Computed values

an isolated pair of neutral Ne and Cs atoms, lowest electronic state found, positive if the Cs end is positive / scalar-relativistic r²SCAN / electric dipole moment at an internuclear distance of 1.2 Å 1.84 D / electric dipole moment at an internuclear distance of 1.3 Å 1.37 D / electric dipole moment at an internuclear distance of 1.4 Å 1.01 D / electric dipole moment at an internuclear distance of 1.5 Å 0.70 D / electric dipole moment at an internuclear distance of 1.6 Å 0.41 D / electric dipole moment at an internuclear distance of 1.8 Å -0.01 D
isolated neutral Se–Ta atom pair, lowest-energy state found, separate α and β spatial orbitals / scalar-relativistic r²SCAN / ⟨S^2⟩ at 1.4 Å separation 3.76 / ⟨S^2⟩ at 1.5 Å separation 1.38 / ⟨S^2⟩ at 1.6 Å separation 1.31 / ⟨S^2⟩ at 1.8 Å separation 1.30 / ⟨S^2⟩ at 2 Å separation 1.35
a 4-atom Ni cluster on monolayer WSe2, lowest flat-lying form / r²SCAN+rVV10 (remark: the flat form isn't level) / min. d(Ni–Ni), intracluster 2.21 Å / shortest interatomic distance to Se in the surface 2.21 Å / Σq_Bader over the cluster atoms 0.41 e / Hirshfeld net spin population N↑ − N↓ of the cluster 2.2 μ_B / adhesion energy from a single-point free-cluster reference at the supported geometry (positive if bound) 3.06 eV
rhombohedral bismuth telluride, C substituting for Bi, optimal growth conditions for doping, C at 0 eV and Bi at -0.67 eV on a chemical-potential scale where the pure elements are 0 / r²SCAN+rVV10 with HSE06 band edges (remark: the defect may not keep this charge in a larger cell; not checked against measurements) / formation energy at the VBM for charge state +2 4.46 eV
polar orthorhombic Hf0.5Zr0.5O2 with Ge substituting for 6.25% of the cations, epitaxial constraint: polar phase (001), biaxial strain -1%, orientation of lowest energy for this phase, 1 SQS, Hf15Zr15Ge2O64 / DFT (LDA) (remark: not checked against measurements) / shortest pseudocubic lattice parameter 4.927 Å / second-longest pseudocubic lattice parameter 5.037 Å / long-axis lattice parameter of the pseudocubic cell 5.162 Å
surface reaction RhF4* → RhF3* + F* on the Si-terminated MnP-type RhSi(011) surface (axes b < a < c) / r²SCAN+rVV10//rev-vdW-DF2 (remark: this method puts whole depositions too far uphill) / reaction energy with each species adsorbed separately -1.02 eV
reaction MoCp(NH)* → Mo(NH)* + (Cp)* on Mo/N-terminated β-Mo2N(001) / optB88-vdW//rev-vdW-DF2 (remark: this method puts whole depositions too far uphill; the program warned about an electronic state) / reaction energy with each species adsorbed separately 1.32 eV
(101) face of alpha-cristobalite SiO2 carrying 4.9 hydroxyls per square nanometre as single silanols, C atom (in C8H22HfN3; bonded to 2 H, N and C; one of 4 alike) of the adsorbed product of the step O-Hf(NEt2)3* + NH3 → O-Hf(NH2)(NEt2)2* + HNEt2 (earlier: Hf(NEt2)4 binds at O-H and loses NEt2 as HNEt2), surface coverage 0.61 nm⁻² / r²SCAN on r²SCAN+rVV10 geometries (remark: the product may have lower forms) / ground-state Bader charge of C 0.42 e / q_Bader(C) with the core hole (hole charge included) -0.71 e / screening electrons gained by the adsorbate with the core hole (Bader count, which overstates charge transfer) 0.09 / initial-state C 1s CLS range over like atoms (max − min) 0.35 eV
hydrogenated amorphous silicon carbonitride (SiCN:H) with 21% H (modelled as Si46N32C26H28), reaction Si-C + H2O → Si-OH + H-C of one molecule with one Si-C bond, mean over 3 typical bonds / rev-vdW-DF2 on r²SCAN+rVV10 geometries (remark: barely checked against measurements; the glass is a bond-switching model; this glass's gap and easiest reactions may be those of defects; probably about 0.2 eV too low, to judge by coupled cluster on molecules; many such bonds gave no path; at some sites it includes the molecule's move from another atom, where it may react more easily) / E_act with respect to the molecule's most favorable state next to the bond 1.45 eV
a-Ga2O3, O atom (of a hydroxyl; neighbours Ga at 1.78 Å (which has 4 O); H at 0.978 Å; 0.98 Å from the defect) at interstitial H (charge -1; as a hydroxyl; nearest metals Ga at 2.4 Å, Ga at 2.7 Å, Ga at 2.8 Å, Ga at 2.9 Å and Ga at 3.1 Å) / LAK ΔSCF on r²SCAN geometries (remark: a learned potential made the glass; metals trap two of the electrons, and in HSE06 such forms are almost never as stable as charge +1; without the cell's charged background, about 0.2 eV higher per unit of positive charge) / O 1s core-level shift (CLS) from the mean O binding energy in the pristine film -0.04 eV
amorphous In-Ga-Zn oxide (In:Ga:Zn = 5:1:3), O atom (bonded to 2 In, 1 Ga and 1 Zn; 3.87 Å from the defect) at interstitial H (charge +1; as a hydroxyl; nearest metals Zn at 2.3 Å, In at 2.6 Å, In at 2.7 Å, In at 2.7 Å and Zn at 3.0 Å) / DFT-r2SCAN (remark: not checked against measurements; a learned potential made the glass; without the cell's charged background, about 0.2 eV higher per unit of positive charge; with the core hole its sign may differ) / initial-state oxygen 1s core-electron binding energy minus its mean value in the film without defects 1.22 eV / initial-state contribution to the O 1s binding energy shift, referenced to the same atom with no defect present 0.05 eV
wet-etch step in which aqueous HF2⁻ cleaves SiHF2-H at the Si-H bond, 3 additional explicit water molecules, 1 M etchant, associative mechanism / r²SCAN-D4/SMD//B3LYP-D4 (remark: this method missed its lab check; in ωB97M-V/SMD it lies below a neighboring minimum, so is no barrier from that side) / Gibbs free energy ΔG at 25 °C of the second transition state, in which the Si–F bond forms and hydrogen is transferred, referenced to infinitely separated reactants 11.5 kJ mol⁻¹
hydrogenated amorphous silicon carbide (SiC:H) with 42% H (modelled as Si40C44H60), reaction Si-C + H2 → Si-H + H-C of one molecule with one Si-C bond, at one 1.88 Å bond picked as typical, with the attacked Si bonded to 1 H and 3 C, and the leaving C to 2 H and 2 Si at angles of 108°, 111° and 112° to the bond / transition-state theory on r²SCAN+rVV10 (remark: not checked against measurements; the glass is a bond-switching model; other bonds change too; no tunnelling or back reaction) / common logarithm of the preexponential factor A in s⁻¹ (T = 900 °C, zero-point contribution included) 11.8
the gas-phase dissociative electron attachment e⁻ + TaClBr3 → TaClBr2 + Br⁻ / r²SCAN-D4//ωB97X-D3(BJ) (remark: not checked against measurements; a ground state's spin is unsure) / thermochemical threshold at 0 K 0.58 eV
near-interface Si dangling-bond defect (two Ge neighbors, one Si neighbor) in HfO2/SiO2/strained Si0.75Ge0.25(001) (lattice-matched in plane to Si), 0.6 Å into the Si0.75Ge0.25 from interface 4, the lower (001) face of Si0.75Ge0.25 against SiO2, total charge 0, reaction: Si• + HCl → Si-Cl + H / LC-ωPBE (remark: one path at one site in one model; a route with other bond changes is lower; the released atom ends up bonded, not free; not checked against measurements) / forward reaction barrier 0.99 eV / activation energy for the reverse reaction, Ea,r 1.23 eV
melt-quenched amorphous InGaZnO4 (quench rate 270 K/ps), Zn atom (bonded to 5 O; 3.74 Å from the defect) at interstitial H (charge -1; as a hydroxyl; nearest metals Zn at 2.6 Å, In at 2.6 Å, In at 2.7 Å, Ga at 3.0 Å and In at 3.4 Å) / HSE06 on r²SCAN geometries (remark: such values missed their lab check; a learned potential made the glass; metals trap two of the electrons, and in HSE06 such forms are almost never as stable as charge +1) / ⁶⁷Zn NMR quadrupolar coupling parameter C_Q 19.8 MHz